Formula  Case  Functional  Remark  Result
decomposition of surface-bound CO into carbon and O adatoms on Mo(111)  -  harmonic transition-state theory on RPBE//rev-vdW-DF2  -  200 °C forward rate constant, log10(k/s⁻¹) 4.6; 300 °C forward rate constant, log10(k/s⁻¹) 6.0; 400 °C forward rate constant, log10(k/s⁻¹) 7.0; log10 of the backward rate constant in site⁻¹ s⁻¹ at 300 °C and unit coverages 0.9; log10 of the reactive uptake coefficient per gas-surface collision at T = 300 °C 0.0
α-cristobalite SiO2(101) with 4.9 single silanols per nm²  Al atom (in C4H10AlO4; bonded to O and C, and to 2 O of the surface) of the adsorbed product of the step O-AlMe(OiPr)* + O3 → O-Al(OiPr)(CH2-OOOH)* (earlier: AlMe2(OiPr) monomer binds at O-H and loses Me as CH4), coverage 0.61 per nm²  r2SCAN ΔSCF on r2SCAN+rVV10 geometries  not checked against measurements; the product may have lower forms  ΔE_b(Al 2p3/2) relative to the Al site with bonds to O and 2 C in an isolated Me2Al(OiPr) molecule 0.27 eV; initial-state part of the Al 2p3/2 shift (relative to Al bonded to O and 2 C in gaseous AlMe2(OiPr)) 0.93 eV; final-state (screening) part of the Al 2p3/2 shift (relative to Al bonded to O and 2 C in gaseous AlMe2(OiPr)) -0.66 eV
gaseous CoOBr  name: bromooxocobalt  ωB97X-D3(BJ)  -  Hirshfeld partial charge on cobalt 0.54 e; Hirshfeld partial charge on oxygen -0.29 e; Hirshfeld partial charge on bromine -0.25 e; unpaired spin population on cobalt from Hirshfeld analysis 2.89; unpaired spin population on oxygen from Hirshfeld analysis 1.01; unpaired spin population on bromine from Hirshfeld analysis 0.11
free-standing (10-11) film of 4 cation layers cut from hexagonal (P-3m1) La2O3  bare slab, Miller indices for a 3.9 × 3.9 × 6.1 Å cell  r2SCAN+rVV10  not checked against measurements  mean nearest-neighbor cation–anion distance in cation layer 1 from the surface (two-face average) 2.357 Å; mean nearest-neighbor cation–anion distance in cation layer 2 from the surface (two-face average) 2.442 Å